DFT results

| formula | case | functional | remark | result |
|---|---|---|---|---|
| free-standing (100) film of body-centred-tetragonal ZnO, space group P42/mnm, 6 cation layers thick | planes indexed in a 5.5 × 5.5 × 3.3 Å lattice, (2×1) surface mesh, loading of 4 H$_2$O/36 Å² on each face | r²SCAN+rVV10 | not checked against measurements | mean Bader charge of the cations in cation layer 1, counted inward from the surface and averaged over the two faces 1.28 e; mean Bader charge of the cations in cation layer 2, counted inward from the surface and averaged over the two faces 1.27 e; mean Bader charge of the cations in cation layer 3, counted inward from the surface and averaged over the two faces 1.27 e |
| antipolar Pbca ZrO$_2$ (210) slab in vacuum (8 cation layers) | indexed in a 10.1 × 5.3 × 5.1 Å basis, double-sided H$_2$O adsorption, 6 per side per 74 Å² cell | r²SCAN+rVV10 | not checked against measurements | mean Bader charge of the cations in cation layer 1, counted inward from the surface and averaged over the two faces 2.70 e; mean Bader charge of the cations in cation layer 2, counted inward from the surface and averaged over the two faces 2.68 e; mean Bader charge of the cations in cation layer 3, counted inward from the surface and averaged over the two faces 2.68 e; mean Bader charge of the cations in cation layer 4, counted inward from the surface and averaged over the two faces 2.68 e |
| a free-standing (101) film of 8 cation layers cut from monoclinic (P21/c) HfO2 | with 3 H2O taken up on each face per 41 Å² cell | r²SCAN+rVV10 | not checked against measurements | mean Bader charge of the cations in cation layer 1, counted inward from the surface and averaged over the two faces 2.65 e; mean Bader charge of the cations in cation layer 2, counted inward from the surface and averaged over the two faces 2.66 e; mean Bader charge of the cations in cation layer 3, counted inward from the surface and averaged over the two faces 2.65 e; mean Bader charge of the cations in cation layer 4, counted inward from the surface and averaged over the two faces 2.66 e |
| a free-standing (100) film of 12 cation layers cut from tetragonal (P42/nmc) Hf0.5Zr0.5O2 | indexed on a 3.6 × 3.6 × 5.2 Å cell, Hf and Zr in alternate planes, bare | r²SCAN+rVV10 | not checked against measurements | mean Bader charge of the cations in cation layer 1, counted inward from the surface and averaged over the two faces 2.61 e; mean Bader charge of the cations in cation layer 2, counted inward from the surface and averaged over the two faces 2.64 e; mean Bader charge of the cations in cation layer 3, counted inward from the surface and averaged over the two faces 2.65 e; mean Bader charge of the cations in cation layer 4, counted inward from the surface and averaged over the two faces 2.68 e; mean Bader charge of the cations in cation layer 5, counted inward from the surface and averaged over the two faces 2.67 e; mean Bader charge of the cations in cation layer 6, counted inward from the surface and averaged over the two faces 2.68 e |